Simulation summary

Formula & Case & Method & Remark & Result \\
\hline
InP & nearest-neighbor O$_\text{P}$–O$_\text{P}$ pair, charge +2, C2v symmetry, local vibrational mode: the 5th highest of 6, shared by the defect's O and O, in a phonon gap & r²SCAN & its lab check passed, but had no case like this; the structure may be metastable in r2SCAN & harmonic isotopic frequency shift on replacing ¹⁶O with ¹⁸O at both O sites of the defect -11.1 1/cm \\
GaN & nearest-neighbor B$_\text{Ga}$–N$_\text{i}$ pair, charge +1, Cs symmetry, local vibrational mode: the highest of 8, mainly a stretch of N-N & r²SCAN & - & isotopic shift in harmonic frequency on replacing the defect's ¹⁴N with ¹⁵N -25.2 1/cm; change in harmonic vibrational wavenumber when one ¹⁴N lying 1.27 Å from the defect's nitrogen is replaced by ¹⁵N -23.7 1/cm \\